DFT results

According to DFT-HSE06, a H–W defect pair (H<sub>i</sub>–W<sub>Hf</sub>) in monoclinic HfO<sub>2</sub> in P2<sub>1</sub>/c (net spin 1 μB at charge -2 and 0 μB at charge -3) (remark: the host also self-traps holes; such energies were too low in their lab check) has a vertical emission energy for radiative capture of a hole by the defect in charge state -3 of 4.32 eV.

At the DD-r2SCAN level, a vacancy–Mg defect pair (V<sub>Ga</sub>–Mg<sub>Ga</sub>) in beta-Ga<sub>2</sub>O<sub>3</sub> in C2/m (on the Ga site with 4 O neighbours at a mean 1.84 Å and the Ga site with 6 O neighbours at a mean 2.00 Å, net spin 2 μB at charge -2 and 1 μB at charge -3, in a metastable form at charge -2) (remark: the pair isn't bound at some charges; an unsure charge correction; its two charges lie on unlike sites; such values missed their lab check) shows a vertical photoluminescence energy for electron capture at charge -2 of 1.35 eV and a vertical absorption energy for exciting an electron from the defect at charge -3 to the conduction band of 4.27 eV.